Calculated properties

Brittle cleavage along a (0001) sheet of Ta solutes occupying Co lattice sites in cobalt (space group P63/mmc, no. 194) (Ta coverage 4.78 atoms nm⁻² or 1 per 4 primitive 1×1 cells, no net cell charge, cleavage through a 1.98 Å interlayer gap) was studied in r2SCAN on rescaled PBEsol geometries (remark: not checked against measurements), where its energy per unit cross-sectional area to cleave into two relaxed surfaces equals 4.42 J/m².
Within r2SCAN+rVV10 on rev-vdW-DF2 geometries, an ordered monolayer of the silanetriol C7H10O3Si (O-H* + R-Si(OH)3 → O-Si(OH)2R* + H2O, R = benzyl) on (0001) face of 4H-SiC fully covered with OH, one on each surface Si atom (2-molecule cell, 4.88 molecules/nm²) (remark: not checked against measurements; on the hexagonally stacked one of this polytype's two terraces; the silanes aren't cross-linked) is found to have an energy of reaction per attached molecule starting from the unfunctionalised substrate and the gas (negative if downhill) of -0.07 eV.
Within RPBE, cadmium telluride (space group F-43m, no. 216) ((100) biaxial tension, equal in-plane strains, zero out-of-plane normal stress) (remark: past the first instability in r2SCAN) is found to have a mean in-plane true stress σ∥ (biaxial ε = 20%) of 5.24 GPa, a mean in-plane true stress σ∥ (biaxial ε = 22%) of 5.72 GPa, a mean in-plane true stress σ∥ (biaxial ε = 24%) of 6.16 GPa, a mean in-plane true stress σ∥ (biaxial ε = 26%) of 6.51 GPa, a mean in-plane true stress σ∥ (biaxial ε = 27%) of 6.62 GPa and a mean in-plane true stress σ∥ (biaxial ε = 27.5%) of 6.59 GPa.
the gas-phase ion-pair formation e⁻ + SbH2(SMe) → SbH2⁻ + SMe⁺ (rearranged) + e⁻ was studied in B2GP-PLYP-D3(BJ)//ωB97X-D3(BJ) (remark: not checked against measurements), where its thermochemical threshold at 0 K equals 9.00 eV.
A Zn atom (bonded to 4 O; to 5 O without the defect; 3.83 Å from the defect) at an O vacancy (charge 0; the missing O was bonded to 2 Ga and 1 Zn; nearest metals Ga at 1.6 Å, Zn at 1.7 Å, Ga at 2.2 Å, Ga at 2.6 Å and In at 3.3 Å) in amorphous In-Ga-Zn oxide (In:Ga:Zn = 1:4:1) was studied in r²SCAN (remark: not checked against measurements; a learned potential made the glass; with the core hole its sign may differ), where its initial-state Zn 1s core-level shift (CLS) from the mean Zn binding energy in the defect-free film equals 0.25 eV and its initial-state Zn 1s core-level binding energy shift relative to the same atom in the defect-free structure equals 0.06 eV.
Within r2SCAN molecular dynamics, the recoil ejection of O from the surface of bare hexagonal La2O3(0001) (10.56 eV O recoil perpendicular to and away from the surface, outermost site, 3 O–La surface bonds, cell area 1.20 nm², 0 K, one run) is found to have a m(O) within the atomic spheres at t = 48.08 fs of 1.01 Bohr magnetons and a m(O) within the atomic spheres at t = 57.44 fs of 1.08 Bohr magnetons.
Within r2SCAN+rVV10, the etch step *RuF3 + *F → RuF4(g) (the Ru is an adatom, and takes F from the terrace) on Ru(10-10) with 1.1 F per nm² on its terrace (0.92 nm² cell) (remark: not checked against measurements; a higher saddle may lie on the way; r2SCAN+rVV10's magnetism here may be an artefact; the open-shell product is less sure) is found to have an Ea,overall (largest rise from any state to a later one, incl. desorption) of 5.42 eV.
Within r2SCAN+rVV10//rev-vdW-DF2, the reaction ScCp3(g) + 5/2 SiH2Cl2(g) → ScSi(s) + 3 CpH(g) + 3/2 SiHCl3(g) + 1/2 HCl(g) (remark: this method missed its lab check, putting depositions too far uphill) is found to have an electronic energy change of the reaction, ΔE of 2.03 eV, a Gibbs free energy of reaction at 200 °C and 1 bar partial pressure of each gas of 1.02 eV, a Gibbs free energy of reaction at 300 °C and 1 bar partial pressure of each gas of 0.79 eV and a Gibbs free energy of reaction at 400 °C and 1 bar partial pressure of each gas of 0.58 eV.
Within HSE06, an indium dangling bond with two P neighbours and one O neighbour plus an added F atom, near an Al2O3/InP(001) (In-terminated) interface (0.4 Å below interface 1 on the InP side, top Al2O3/cation-terminated InP(001) interface) (remark: one site in one model; shallow levels aren't counted; a lower structure may be missing; the passivant also bonds to other atoms) is found to have a stable charge state for EF from EV to EC in InP of 0.00 e.
1T-ZrS2 (monolayer, free-standing), defect: Sb adatom was studied in rev-vdW-DF2 (remark: not checked against measurements), where its binding energy of the free neutral atom to the sheet (positive if bound) equals 1.14 eV.
interfacial B in the coincidence cell of Cu(111) on Ta-terminated trigonal Ta2N(0001) (one solute per 0.72 nm² of interface, lattice-matched at 13:9 surface cells with a 13.9° twist, mismatch strain of -1.2% and -1.2% taken up by Ta2N) was studied in RPBE (remark: the same calculation in r2SCAN missed its lab check; an idealized interface, with no sites tried inside the Ta2N; the conductor would break within itself first), where its Rice-Wang ΔW_sep per solute, solute retained on the cleaved Ta2N surface (< 0 embrittling) equals -0.07 eV.
The etch reaction GaF3(s) + 2 NH3(g) → GaF(NH2)2(g) + 2 HF(g) of bulk solid phase of GaF3 (space group R-3c) was studied in r2SCAN+rVV10, where its overall ΔE per removed atom equals 3.68 eV.
Within r2SCAN+rVV10, a neutral O atom on P's site in H-covered GaP(001)-2×2 (one H on each dimer, 1.18 nm² cell) (remark: this method missed its lab check; includes a rearrangement of the surface) is found to have an E_seg (atomic layer 9 → 3, negative = favorable) of -0.56 eV and a seventh-layer segregation energy relative to the ninth atomic layer (negative if favorable) of -0.02 eV.
the substitution step from [MoO(OH)3(H2O)] + C3H4O4 to [MoO(C3H2O4)(OH)(H2O)2] + H2O in water (ligand, in any protonation state: malonate) was studied in ωB97M-V/SMD//B3LYP-D4 with 12 explicit outer waters (remark: not checked against measurements, and ωB97M-V/SMD's mean absolute error on binding constants is 2.5 log units), where its log10 equilibrium constant (25 °C) equals 5.8 and its standard Gibbs free energy of reaction at 25 °C equals -32.8 kJ/mol.
Interstitial antimony diffusion in zirconium disilicide (space group Cmcm, no. 63) (c < a < b setting) was studied in optB86b-vdW on r2SCAN geometries (remark: not checked against measurements), where its in-plane migration barrier, (010) plane equals 2.19 eV, its upper limit on the migration energy for diffusion in all three dimensions equals 3.38 eV and its solution energy at the highest saddle point, relative to bulk Sb equals 6.35 eV.
Within PBEsol on rescaled r2SCAN geometries, a freestanding 1.06 nm thick membrane with (110) surface orientation, made of OsAl (space group Pm-3m, no. 221) (5-atomic-layer-thick film) is found to have an electronic density of states at the Fermi energy, N(EF) of 0.939 states/(eV atom).
Within PBEsol, indium arsenide (space group F-43m, no. 216) (sheared along [100] on (001), cell otherwise free to relax) is found to have a true shear stress τ at γ = 1.4% of 0.50 GPa, a true shear stress τ at γ = 3.5% of 1.25 GPa, a true shear stress τ at γ = 7% of 2.49 GPa, a true shear stress τ at γ = 10.5% of 3.70 GPa, a true shear stress τ at γ = 14% of 4.82 GPa and a true shear stress τ at γ = 17.5% of 5.82 GPa.
Within r2SCAN+rVV10, an O atom (bonded to Mo, and to Ga of the surface) of intact adsorbed MoO2Cl2 on clean In0.5Ga0.5As(110) (adsorbate coverage of 0.69 per nm²) (remark: the alloy is an ordered stand-in) is found to have a r(O-Mo) of 1.74 Å, a distance from adsorbate O to the bonded surface Ga atom of 2.06 Å and a height z (z = 0 at the top heavy atom of the adsorbate-free surface) of 0.7 Å.
AlN in the wurtzite structure with 12.5% Mg and 12.5% Zr cation substitution and sequential dopant filling of adjacent basal planes (stress: 0, cell: Al36Mg6Zr6N48, polarization switching: homogeneous, path: via layered hexagonal) was studied in HSE06 on r2SCAN+rVV10 geometries (remark: not checked against measurements), where its energy barrier for polarization reversal equals 168.7 meV per formula unit.
Br(i) in tungsten carbide (space group P-6m2, no. 187) (alternative low-energy site, Br kicks out a host C atom and occupies its site, coordinated by 6 W and 9 C, 0.07 Å from the nearest ideal C position, with host C displaced off-lattice) was studied in r²SCAN, where its Bader charge on Br equals -0.65 e and its Br Bader volume equals 13.9 Å3.
Mo interstitial in hydrogenated amorphous silicon carbonitride (a-SiCN:H, 21 at.% H) (+1 charge state, average over supercells) was studied in HSE06 on r2SCAN geometries (remark: not checked against measurements; the glass is a bond-switching model; an electronic state is unsure; the guest binds to a flaw of the glass in some cells; charge or spin leaves the guest in some cells), where its Em for migration 10 Å away from the lowest-energy site equals 4.42 eV.
Within r2SCAN+rVV10, a single W adatom on Al(111) with Si in a quarter of its top layer (remark: the adatom is metastable, as it's lower once it enters or rearranges the surface; the added element's arrangement is assumed) is found to have a distance to the closest Si atom at the energetically most favorable site of 2.32 Å, a perpendicular height over the clean surface's highest atom, in the most favorable site of 1.16 Å and an absolute Hirshfeld spin moment of the adatom at its most stable site of 0.50 Bohr magnetons.
Within PBEsol on r2SCAN geometries, an excess Cu atom in non-crystalline Ta36Si14N50 (geometry-optimized from the largest cavities, site average) (remark: the same calculation in r2SCAN missed its lab check; a learned potential made the glass; other atoms move most in some hops; some hops end in hardly any well; the glass settled further at some sites; an estimate, as the glass settled further at some sites; single hops understate the barrier to diffusion) is found to have a solution energy at the saddle point of the lowest-barrier hop, relative to bulk Cu of 1.50 eV.
The band of the symmetric N-C stretch of CH3 bonded to N (3 modes per cell) at the reacting site after the step O-H* + HfCp(NMe2)3 → O-Hf(NMe2)3* + CpH on α-cristobalite SiO2(101) with a single-silanol density of 4.9 nm⁻² (1.6 nm² surface cell) was studied in PBEsol (remark: such values missed their lab check in r2SCAN+rVV10; the product may have lower forms), where its intensity-weighted average harmonic wavenumber equals 958 cm^-1.
An In atom (bonded to 6 O; 3.84 Å from the defect) at an O vacancy holding one H (charge +1; as H on metal; the missing O was bonded to 2 In and 2 Zn; nearest metals Zn at 1.9 Å, In at 2.2 Å, In at 2.3 Å, Zn at 2.7 Å and In at 3.8 Å) in amorphous indium zinc oxide with an atomic In:Zn ratio of 5:1 was studied in HSE06 on r2SCAN geometries (remark: such values missed their lab check, which had only other elements; a learned potential made the glass), where its ¹¹⁵In C_Q equals -123 MHz.
Within CCSD(T)//ωB97X-D3(BJ), the gas-phase dissociative ionization e⁻ + VH(vinyl)3 → VH(vinyl)2 + C2H3⁺ + 2 e⁻ (remark: not checked against measurements; some of this molecule's thresholds have a large triples correction) is found to have a thermochemical threshold at 0 K of 11.01 eV.
Cl(Sb) in ordered AlSb0.125As0.875 (space group F-43m, no. 216) (alloy with an ordered atomic arrangement) was studied in HSE06 (remark: a charge may not be stable; unreliable, as a larger cell changes the relaxation energy greatly), where its relaxation energy for hole capture in charge state +1 equals 0.37 eV and its average phonon energy for hole capture in charge state +1 equals 28 meV.
Within r2SCAN+rVV10 on rev-vdW-DF2 geometries, an ordered monolayer of the carboxylic acid C19H38O2 (R-COOH → RCOO* + H*, R = octadecyl, H* on a surface anion) on bare RuO2(110) (3.4 molecules per nm², 2 per cell) (remark: this kind of calculation missed its lab check; r2SCAN+rVV10's magnetism here may be an artefact; such changes were mostly too negative; without spin, though the layer may be magnetic) is found to have a work function change upon coating of -0.77 eV.
Within HSE06 ΔSCF on r2SCAN geometries, the Ga(As)–Se(As) complex in ZB gallium arsenide (charge -1, atom: Ga with 4 Ga at 2.35 to 2.37 Å, part of the defect) (remark: such values missed their lab check, which had only other elements; one k-point can split like atoms by about 0.3 eV) is found to have a Ga 2p binding energy shift with respect to the pristine bulk of -2.04 eV.
the aqueous [TiF5(OH)]²⁻/[TiF5(H2O)]²⁻ couple with H⁺ uptake was studied in LC-ωPBE-D3(BJ)/SMD//B3LYP-D4 with no outer waters (remark: the same calculation in ωB97M-V/SMD missed its lab check; the method's mean absolute error on like measurements is 0.44 V), where its standard reduction potential vs. SHE equals -0.39 V.
ferroelectric orthorhombic (Pca2_1) Hf0.5Zr0.5O2(111) sandwiched between short-circuited Rh(111) electrodes (6 cation planes thick, ordered alloy, fcc Rh strained to fit the film, abrupt single-domain model, polarization counted from cubic fluorite, polarized from bottom to top, with one O vacancy just under cation plane 6 from the bottom (by its place in the cubic fluorite), on a site that is fourfold in the bulk, one per 45 Å², neutral cell) was studied in r2SCAN+rVV10 (remark: not checked against measurements), where its excess Bader electron count due to the defect, summed over the bottom electrode's own atoms equals 0.03 and its Bader electron transfer from the defect to the top electrode atoms equals 0.66.
an M-phase (P21/c) ZrO2 (001) film with 6 layers of metal ions and vacuum on both sides (2×1 cell with bare faces: 1 Sn substituted for Zr, 54 Å² cell, dopant layer = outermost cation layer) was studied in LDA on r2SCAN+rVV10 geometries (remark: the same calculation in r2SCAN+rVV10 missed its lab check), where its segregation energy from the film's middle (negative if favorable) equals -0.162 eV per Sn.